crystal	space group	functional	result
Sr2TaIr4Ge3	P-4m2	r²SCAN	interband ε2 (3 eV) 14; interband ε2 (5 eV) 8.4
Mg3Cu2Al	Fd-3m	r²SCAN	interband ε2 (0.5 eV) 86; interband ε2 (0.75 eV) 118; interband ε2 (1 eV) 79; interband ε2 (1.25 eV) 67; interband ε2 (1.5 eV) 55; interband ε2 (2 eV) 25
CaRuSb2	P4/nmm	r²SCAN	interband ε2 (3 eV) 6.8; interband ε2 (5 eV) 9.0
La3IrPt2Sn3	P-62m	r²SCAN	interband ε2 (0.5 eV) 17; interband ε2 (0.75 eV) 10; interband ε2 (1 eV) 11; interband ε2 (1.25 eV) 18; interband ε2 (1.5 eV) 27; interband ε2 (2 eV) 20